{"compound": "α-AlF3(01-12) with a single AlF3 ad-unit", "system": "reaction Al* + 3 F* + 2 CH3SH(g) → AlF(SCH3)2(g) + 2 HF(g) at the added Al atom (originally bonded to 5 F), 1.92 nm² surface cell", "method": "rev-vdW-DF2//r2SCAN+rVV10", "remark": "r2SCAN+rVV10 missed its lab check on which materials etch", "overall reaction energy per atom removed [eV]": 4.31}